## Mg3ZnO4 [R-3m], -2% biaxial strain in the (0001) plane
rigid-ion Morse (force field) results
energy relative to the unstrained structure: 8.824 meV atom⁻¹
avg. in-plane stress (+ = tension): -7.774 GPa

## PtSSe, sheet, +1.2% biaxial strain in its plane
GFN1-xTB (tight binding) results
energy relative to the unstrained structure: 2.559 meV atom⁻¹
average in-plane stress σ2D (+ tensile, − compressive): 0.861 N/m

## rhombohedral yttrium orthoaluminate (YAlO3) [R-3c], +2% biaxial strain parallel to (0001), zero out-of-plane strain
PET-MAD-S 1.6 (machine-learned potential) results
energy relative to the unstrained structure: 13.31 meV atom⁻¹
avg. in-plane stress (+ = tension): 10.07 GPa

## molybdenum diselenide (MoSe2), 2D sheet, εyy = +2%, other strain components zero, y in-plane and ⊥ shortest lattice vector
GFN1-xTB (tight binding) results
energy relative to the unstrained structure: 3.037 meV atom⁻¹
in-plane uniaxial stress (+ tensile, − compressive): 1.454 N/m

## trigonal CdHgZn2Se4 [P3m1], ε_biax = -1% in the (11-20) plane
Stillinger-Weber (force field) results
energy relative to the unstrained structure: 1.645 meV atom⁻¹
avg. in-plane stress (+ = tension): -1.057 GPa

## Mg3SeTe2 [P3m1], -1% biaxial strain in the (0001) plane
DFT (PBEsol) results
energy relative to the unstrained structure: 1.343 meV atom⁻¹
avg. in-plane stress (+ = tension): -0.685 GPa

## monoclinic Pt2Co2GeSi3 [Pm], ε_biax = -1.2% in the (001) plane
PET-MAD-S 1.6 (machine-learned potential) results
energy relative to the unstrained structure: 3.741 meV atom⁻¹
avg. in-plane stress (+ = tension): -3.709 GPa

## rhombohedral Mg6ZnO7 [R-3m], +2% strain along [11-20], no Poisson relaxation
MACE-MPA-0 (machine-learned potential) results
energy relative to the unstrained structure: 3.537 meV atom⁻¹
uniaxial stress σ (positive in tension): 5.716 GPa

## tetragonal Ti2TaNbRu4 [P4/mmm], ε_biax = +2.4% in the (001) plane
DFT (PBE) results
remark: doubtful
energy relative to the unstrained structure: 14.78 meV atom⁻¹

## 2H-molybdenum ditelluride [P6_3/mmc], ε_biax = -1.5% in the (0001) plane
optB88-vdW results
energy relative to the unstrained structure: 5.449 meV atom⁻¹
avg. in-plane stress (+ = tension): -2.299 GPa

## Nb5C2N3 [Immm], +2.4% biaxial strain in the (001) plane, other dimensions held
PET-OMAD-S (machine-learned potential) results
energy relative to the unstrained structure: 24.52 meV atom⁻¹
avg. in-plane stress (+ = tension): 14.28 GPa

## monoclinic AgCu2Ge [Pm], -4.5% strain applied along the [010] axis
DFT (PBE) results
remark: doubtful
energy relative to the unstrained structure: 6.259 meV atom⁻¹

## orthorhombic Au3Cu3Sn2 [Amm2], +1.5% strain applied along the [100] axis
PET-OMat-S (machine-learned potential) results
energy relative to the unstrained structure: 0.439 meV atom⁻¹
uniaxial stress σ (positive in tension): 0.548 GPa

## t-hafnium dioxide, -2.4% strain applied along the [001] axis
DFT (PBEsol) results
energy relative to the unstrained structure: 7.166 meV atom⁻¹
uniaxial stress σ (positive in tension): -8.708 GPa

## GaAlAs2 [P3m1], -2.4% biaxial strain in the (0001) plane
DFT (PBE) results
energy relative to the unstrained structure: 13.82 meV atom⁻¹
avg. in-plane stress (+ = tension): -4.000 GPa

## monoclinic NaYC2O6 [C2], -1.6% strain applied along the [100] axis
MACE-MPA-0 (machine-learned potential) results
energy relative to the unstrained structure: 0.807 meV atom⁻¹
uniaxial stress σ (positive in tension): -1.297 GPa

## WReSe4, 2D sheet, +3.6% in-plane biaxial strain
PET-OMAD-S (machine-learned potential) results
energy relative to the unstrained structure: 34.10 meV atom⁻¹
average in-plane stress σ2D (+ tensile, − compressive): 4.448 N/m

## trigonal ZrSnO4 [P-3m1], ε_biax = -0.75% in the (0001) plane
PBE+D3(BJ) results
energy relative to the unstrained structure: 2.108 meV atom⁻¹
avg. in-plane stress (+ = tension): -3.025 GPa

## Al7P3As2Sb2 [R3m], -3% biaxial strain in the (0001) plane
r2SCAN meta-GGA results
energy relative to the unstrained structure: 22.79 meV atom⁻¹
avg. in-plane stress (+ = tension): -5.394 GPa

## orthorhombic lithium metasilicate (Li2SiO3) [Cmc2_1], ε_biax = -0.8% in the (100) plane
rigid-ion Morse (force field) results
energy relative to the unstrained structure: 0.598 meV atom⁻¹
avg. in-plane stress (+ = tension): -1.201 GPa

## tetragonal Hf2Ni2Sn [P4/mbm], +2.25% strain along [100], no Poisson relaxation
PET-MAD-S 1.6 (machine-learned potential) results
energy relative to the unstrained structure: 4.916 meV atom⁻¹
uniaxial stress σ (positive in tension): 4.108 GPa

## monoclinic MgCdZn4O6 [Cm], -1.6% strain applied along the [010] axis
SevenNet-l3i5+D3(BJ) (machine-learned potential) results
energy relative to the unstrained structure: 1.011 meV atom⁻¹
uniaxial stress σ (positive in tension): -1.589 GPa

## Cd7HgS8 [Cm], -1% biaxial strain in the (010) plane
Stillinger-Weber (force field) results
energy relative to the unstrained structure: 2.069 meV atom⁻¹
avg. in-plane stress (+ = tension): -1.327 GPa

## tetragonal Ba2TiMoO6 [P4/mmm], ε_biax = -1.5% in the (001) plane
PET-OMAD-S (machine-learned potential) results
energy relative to the unstrained structure: 6.789 meV atom⁻¹
avg. in-plane stress (+ = tension): -5.867 GPa